Computed values

- isolated neutral Cr–Br diatomic system, lowest electronic state found, relative to the separated-atom limit: scalar-relativistic CCSD(T) (remark: not checked against measurements) interaction energy (0.4 Å apart) 2722.5 eV, interaction energy (0.45 Å apart) 1904.8 eV, interaction energy (0.5 Å apart) 1378.1 eV, interaction energy (0.6 Å apart) 785.8 eV, interaction energy (0.7 Å apart) 476.9 eV, interaction energy (0.8 Å apart) 295.1 eV
- isolated neutral He–O diatomic system, lowest electronic state found, relative to the separated-atom limit: scalar-relativistic Hartree-Fock (remark: not checked against measurements) interaction energy (0.6 Å apart) 19.09 eV, interaction energy (0.7 Å apart) 10.67 eV, interaction energy (0.8 Å apart) 7.003 eV, interaction energy (0.9 Å apart) 5.417 eV, interaction energy (1 Å apart) 4.688 eV, interaction energy (1.1 Å apart) 4.298 eV
- an isolated pair of neutral K and Mn atoms, lowest electronic state found, relative to the separate atoms: scalar-relativistic PBE0 (remark: not checked against measurements) interaction energy (3 Å apart) 0.139 eV, interaction energy (3.25 Å apart) -0.086 eV
- isolated neutral Cl–V diatomic system, lowest electronic state found, relative to the separated-atom limit: scalar-relativistic LDA (remark: not checked against measurements) interaction energy (0.2 Å apart) 7550.6 eV, interaction energy (0.25 Å apart) 4837.9 eV, interaction energy (0.3 Å apart) 3181.2 eV, interaction energy (0.35 Å apart) 2167.3 eV, interaction energy (0.4 Å apart) 1532.5 eV, interaction energy (0.45 Å apart) 1109.5 eV
- isolated neutral Al–Ga diatomic system, lowest electronic state found, relative to the separated-atom limit: scalar-relativistic ωB97M-V (remark: not checked against measurements) interaction energy (1.8 Å apart) 1.820 eV, interaction energy (2 Å apart) -0.088 eV, interaction energy (2.2 Å apart) -0.913 eV
- isolated neutral As–Se diatomic system, lowest electronic state found, relative to the separated-atom limit: scalar-relativistic Hartree-Fock (remark: not checked against measurements) interaction energy (2 Å apart) -0.553 eV
- an isolated pair of neutral Si and Ru atoms, lowest electronic state found, relative to the separate atoms: scalar-relativistic CCSD(T) (remark: not checked against measurements) interaction energy (0.5 Å apart) 1158.0 eV, interaction energy (0.6 Å apart) 660.4 eV, interaction energy (0.7 Å apart) 401.5 eV, interaction energy (0.8 Å apart) 252.0 eV, interaction energy (0.9 Å apart) 158.4 eV, interaction energy (1 Å apart) 97.57 eV
- isolated neutral C–W diatomic system, lowest electronic state found, relative to the separated-atom limit: scalar-relativistic LDA (remark: not checked against measurements) interaction energy (0.5 Å apart) 669.5 eV, interaction energy (0.6 Å apart) 370.1 eV, interaction energy (0.7 Å apart) 209.9 eV
- isolated neutral Zn–Ta diatomic system, lowest electronic state found, relative to the separated-atom limit: scalar-relativistic PBE0 (remark: not checked against measurements) interaction energy (0.8 Å apart) 429.4 eV, interaction energy (0.9 Å apart) 256.4 eV
- isolated neutral P–Hf diatomic system, lowest electronic state found, relative to the separated-atom limit: scalar-relativistic CCSD(T) (remark: not checked against measurements; lacks spin-orbit coupling, which matters here; less sure, as one determinant describes the pair poorly) interaction energy (1.2 Å apart) 49.17 eV, interaction energy (1.3 Å apart) 31.77 eV
- isolated neutral H–Ru diatomic system, lowest electronic state found, relative to the separated-atom limit: scalar-relativistic Hartree-Fock (remark: not checked against measurements) interaction energy (0.25 Å apart) 583.4 eV, interaction energy (0.3 Å apart) 403.6 eV, interaction energy (0.35 Å apart) 287.2 eV, interaction energy (0.4 Å apart) 206.9 eV, interaction energy (0.45 Å apart) 150.2 eV, interaction energy (0.5 Å apart) 110.0 eV
- isolated neutral Si–Os diatomic system, lowest electronic state found, relative to the separated-atom limit: scalar-relativistic MP2 (remark: not checked against measurements) interaction energy (0.25 Å apart) 9922.1 eV, interaction energy (0.3 Å apart) 6331.6 eV, interaction energy (0.6 Å apart) 831.7 eV, interaction energy (0.7 Å apart) 491.0 eV, interaction energy (0.8 Å apart) 301.8 eV
- isolated neutral C–Co diatomic system, lowest electronic state found, relative to the separated-atom limit: scalar-relativistic PBE0 (remark: not checked against measurements) interaction energy (0.1 Å apart) 11469.5 eV, interaction energy (0.125 Å apart) 7984.4 eV, interaction energy (0.15 Å apart) 5806.7 eV, interaction energy (0.2 Å apart) 3312.2 eV, interaction energy (0.25 Å apart) 2034.0 eV, interaction energy (0.3 Å apart) 1330.8 eV
- an isolated pair of neutral N and Mg atoms, lowest electronic state found, relative to the separate atoms: scalar-relativistic ωB97M-V (remark: not checked against measurements) interaction energy (0.07 Å apart) 10908.8 eV, interaction energy (0.1 Å apart) 6480.9 eV, interaction energy (0.125 Å apart) 4549.0 eV, interaction energy (0.15 Å apart) 3354.9 eV, interaction energy (0.2 Å apart) 2034.2 eV, interaction energy (0.25 Å apart) 1340.9 eV
- isolated neutral Y–Mo diatomic system, lowest electronic state found, relative to the separated-atom limit: scalar-relativistic r2SCAN (remark: not checked against measurements) interaction energy (0.3 Å apart) 9985.6 eV, interaction energy (0.35 Å apart) 6721.8 eV, interaction energy (0.4 Å apart) 4776.5 eV, interaction energy (0.45 Å apart) 3391.7 eV, interaction energy (0.5 Å apart) 2423.1 eV, interaction energy (0.6 Å apart) 1341.2 eV
- isolated neutral Zn–Ir diatomic system, lowest electronic state found, relative to the separated-atom limit: scalar-relativistic MP2 (remark: not checked against measurements; lacks spin-orbit coupling, which matters here; less sure, as one determinant describes the pair poorly) interaction energy (1.3 Å apart) 41.84 eV, interaction energy (1.6 Å apart) 9.513 eV, interaction energy (1.8 Å apart) 2.366 eV
- an isolated pair of neutral Fe and Sr atoms, lowest electronic state found, relative to the separate atoms: scalar-relativistic PBE0 (remark: not checked against measurements) interaction energy (1.2 Å apart) 40.08 eV, interaction energy (1.3 Å apart) 25.09 eV, interaction energy (1.4 Å apart) 15.84 eV, interaction energy (1.5 Å apart) 9.966 eV, interaction energy (1.6 Å apart) 6.253 eV, interaction energy (1.8 Å apart) 2.792 eV
- isolated neutral Ge–Hf diatomic system, lowest electronic state found, relative to the separated-atom limit: scalar-relativistic Hartree-Fock (remark: not checked against measurements; lacks spin-orbit coupling, which matters here) interaction energy (1 Å apart) 178.6 eV, interaction energy (1.1 Å apart) 114.6 eV, interaction energy (1.2 Å apart) 74.21 eV, interaction energy (1.3 Å apart) 48.59 eV, interaction energy (1.4 Å apart) 32.21 eV, interaction energy (1.5 Å apart) 21.59 eV
- isolated neutral Ar–Sn diatomic system, lowest electronic state found, relative to the separated-atom limit: scalar-relativistic CCSD(T) (remark: not checked against measurements) interaction energy (2 Å apart) 3.717 eV, interaction energy (2.2 Å apart) 1.764 eV, interaction energy (2.4 Å apart) 0.812 eV, interaction energy (2.6 Å apart) 0.345 eV, interaction energy (2.8 Å apart) 0.120 eV, interaction energy (3 Å apart) 0.017 eV
- isolated neutral Zn–Pd diatomic system, lowest electronic state found, relative to the separated-atom limit: scalar-relativistic Hartree-Fock (remark: not checked against measurements) interaction energy (0.7 Å apart) 616.3 eV, interaction energy (0.8 Å apart) 371.1 eV, interaction energy (0.9 Å apart) 232.8 eV, interaction energy (1 Å apart) 148.3 eV, interaction energy (1.1 Å apart) 95.76 eV, interaction energy (1.2 Å apart) 61.80 eV
- isolated neutral V–Ga diatomic system, lowest electronic state found, relative to the separated-atom limit: scalar-relativistic MP2 (remark: not checked against measurements) interaction energy (0.6 Å apart) 640.5 eV, interaction energy (0.7 Å apart) 373.6 eV, interaction energy (0.8 Å apart) 232.1 eV, interaction energy (0.9 Å apart) 148.3 eV, interaction energy (1 Å apart) 94.42 eV, interaction energy (1.1 Å apart) 59.64 eV
- isolated neutral N–Se diatomic system, lowest electronic state found, relative to the separated-atom limit: scalar-relativistic ωB97M-V (remark: not checked against measurements) interaction energy (1.5 Å apart) -3.098 eV
- isolated neutral Mg–Sn diatomic system, lowest electronic state found, relative to the separated-atom limit: scalar-relativistic MP2 (remark: not checked against measurements; less sure, as one determinant describes the pair poorly) interaction energy (0.8 Å apart) 263.8 eV
- isolated neutral Mo–Te diatomic system, lowest electronic state found, relative to the separated-atom limit: scalar-relativistic MP2 (remark: not checked against measurements) interaction energy (2.4 Å apart) -2.147 eV
- an isolated pair of neutral Al and Zr atoms, lowest electronic state found, relative to the separate atoms: scalar-relativistic LDA (remark: not checked against measurements) interaction energy (1.8 Å apart) 1.787 eV, interaction energy (2 Å apart) -0.624 eV, interaction energy (2.2 Å apart) -1.752 eV, interaction energy (2.4 Å apart) -2.472 eV
- isolated neutral Na–La diatomic system, lowest electronic state found, relative to the separated-atom limit: scalar-relativistic PBE0 (remark: not checked against measurements) interaction energy (1.1 Å apart) 72.06 eV, interaction energy (1.2 Å apart) 51.56 eV, interaction energy (1.3 Å apart) 37.50 eV, interaction energy (1.4 Å apart) 27.39 eV, interaction energy (1.5 Å apart) 19.89 eV, interaction energy (1.6 Å apart) 14.25 eV
- isolated neutral He–Br diatomic system, lowest electronic state found, relative to the separated-atom limit: scalar-relativistic PBE0 (remark: not checked against measurements) interaction energy (0.3 Å apart) 594.9 eV, interaction energy (0.35 Å apart) 420.9 eV, interaction energy (0.4 Å apart) 310.0 eV, interaction energy (0.45 Å apart) 233.6 eV, interaction energy (0.5 Å apart) 177.7 eV, interaction energy (0.6 Å apart) 104.1 eV
- isolated neutral P–Zn diatomic system, lowest electronic state found, relative to the separated-atom limit: scalar-relativistic PBE0 (remark: not checked against measurements) interaction energy (1.1 Å apart) 41.41 eV, interaction energy (1.2 Å apart) 27.32 eV, interaction energy (1.3 Å apart) 17.94 eV, interaction energy (1.4 Å apart) 11.58 eV, interaction energy (1.5 Å apart) 7.253 eV, interaction energy (1.6 Å apart) 4.351 eV
- isolated neutral Cu–As diatomic system, lowest electronic state found, relative to the separated-atom limit: scalar-relativistic MP2 (remark: not checked against measurements) interaction energy (1.2 Å apart) 36.05 eV, interaction energy (1.3 Å apart) 21.64 eV, interaction energy (1.4 Å apart) 12.59 eV, interaction energy (1.5 Å apart) 6.824 eV, interaction energy (1.6 Å apart) 3.168 eV, interaction energy (1.8 Å apart) -0.504 eV
- isolated neutral Ga–Pt diatomic system, lowest electronic state found, relative to the separated-atom limit: scalar-relativistic ωB97M-V (remark: not checked against measurements) interaction energy (0.35 Å apart) 8368.0 eV, interaction energy (0.4 Å apart) 5708.7 eV, interaction energy (0.45 Å apart) 4026.1 eV, interaction energy (0.5 Å apart) 2891.2 eV, interaction energy (0.6 Å apart) 1513.9 eV, interaction energy (0.7 Å apart) 834.1 eV
- isolated neutral Fe–Cs diatomic system, lowest electronic state found, relative to the separated-atom limit: scalar-relativistic CCSD(T) (remark: not checked against measurements) interaction energy (0.9 Å apart) 256.6 eV, interaction energy (1 Å apart) 158.6 eV, interaction energy (1.1 Å apart) 100.9 eV, interaction energy (1.2 Å apart) 66.29 eV, interaction energy (1.3 Å apart) 43.01 eV, interaction energy (1.4 Å apart) 28.12 eV
- an isolated pair of neutral Be and Ru atoms, lowest electronic state found, relative to the separate atoms: scalar-relativistic Hartree-Fock (remark: not checked against measurements) interaction energy (0.125 Å apart) 8161.7 eV, interaction energy (0.15 Å apart) 5903.2 eV, interaction energy (0.2 Å apart) 3465.7 eV, interaction energy (0.25 Å apart) 2250.8 eV, interaction energy (0.3 Å apart) 1515.9 eV, interaction energy (0.35 Å apart) 1039.5 eV